When Mn2AlGe (space group I4mm) (+2% uniaxial strain along [110], other dimensions held) is calculated with r²SCAN+rVV10, the mean Fermi velocity ⟨v_F⟩ is 2.047 10⁵ m/s, the strain-induced change in total energy is 4.904 meV per atom and the uniaxial tensile stress (negative in compression) is 5.861 GPa.
We ran HSE on MgSn (space group P-6m2, no. 187) (remark: doubtful) and found that its mean Fermi velocity ⟨v_F⟩ is 12.45 10⁵ m/s.
We ran r²SCAN on AgCu (space group Pm-3m, no. 221) (on the lattice of PdCu) (remark: doubtful) and found that its mean Fermi velocity ⟨v_F⟩ is 11.48 10⁵ m/s.
When ordered Ba0.5Ca0.5Au (space group P4/mmm, no. 123) is calculated with r²SCAN (remark: doubtful), the mean Fermi velocity ⟨v_F⟩ is 4.871 10⁵ m/s.
We ran r²SCAN on ZnRh2Pt (space group I4/mmm, no. 139) and found that its mean Fermi velocity ⟨v_F⟩ is 1.992 10⁵ m/s, its directionally averaged bare plasma frequency is 2.894 eV, its Drude plasma frequency for light polarized in the basal plane is 2.842 eV, its Drude plasma frequency for light polarized along c is 2.996 eV, its orientationally averaged ρλ figure of merit is 17.37 10⁻¹⁶ Ω m² and its (ρλ)_ab is 16.93 10⁻¹⁶ Ω m².
We ran rev-vdW-DF2 on Ti3Au (space group I4/mmm, no. 139) (on the lattice of Ti3Cu) (remark: doubtful) and found that its mean Fermi velocity ⟨v_F⟩ is 1.942 10⁵ m/s.
We ran LDA on ordered In0.5Ga0.5 (space group P4/mmm, no. 123) (on the lattice of InSn) (remark: doubtful) and found that its mean Fermi velocity ⟨v_F⟩ is 12.43 10⁵ m/s.
When AgAuSn2 (space group P4/mmm, no. 123) (on the lattice of AgInSn2) is calculated with GGA-PBEsol (remark: doubtful), the mean Fermi velocity ⟨v_F⟩ is 7.895 10⁵ m/s.
When L12 CrPt3 (space group Pm-3m) is calculated with GGA-PBEsol (remark: doubtful), the mean Fermi velocity ⟨v_F⟩ is 2.991 10⁵ m/s.
We ran GGA-PBEsol on CaSn2Sb (space group P4/mmm, no. 123) (-4.5% biaxial strain in the (001) plane, other dimensions held) (remark: doubtful) and found that its mean Fermi velocity ⟨v_F⟩ is 7.972 10⁵ m/s and its strain-induced change in total energy is 48.00 meV per atom.
We ran SCAN on ordered ScMg0.5Zn0.5 (space group P4/mmm, no. 123) (remark: doubtful) and found that its mean Fermi velocity ⟨v_F⟩ is 2.325 10⁵ m/s.
When SnCGe2 (space group P-4m2, no. 115) (on the lattice of SnSiGe2) is calculated with LDA (remark: doubtful), the mean Fermi velocity ⟨v_F⟩ is 2.992 10⁵ m/s.